When the (110) face of GdPtSi [I4₁md] (11.6 Å film) is calculated with PBEsol, the magnetic moment per atom is 2.36 Bohr magnetons per atom.

We ran rev-vdW-DF2 on MnFePt₂Ni₈ [C2/m] and found that its magnetic moment per atom is 0.99 Bohr magnetons per atom.

When the (010) surface of Na3ErCl6 [P21/c] (3.6 Å film) is calculated with HISS, the magnetic moment per atom is 0.30 Bohr magnetons per atom.

When the (110) face of CoPt₄ [I4/m] (4.3 Å film) is calculated with r2SCAN, the magnetic moment per atom is 0.80 Bohr magnetons per atom.

We ran r2SCAN on the (11-20) surface of Mn2ZnC [R-3m] (8.4 Å film) and found that its magnetic moment per atom is 1.42 Bohr magnetons per atom.

We ran r2SCAN on FeIrB [Fdd2] and found that its magnetic moment per atom is 0.97 Bohr magnetons per atom.

When the (110) face of Ti₂CrRh [P4/mmm] (8.5 Å film) is calculated with r2SCAN+rVV10, the magnetic moment per atom is 0.52 Bohr magnetons per atom.

When the (100) face of CeIr₂Ge₂ [P4/nmm] (4.2 Å film) is calculated with PBEsol, the magnetic moment per atom is 0.00 Bohr magnetons per atom.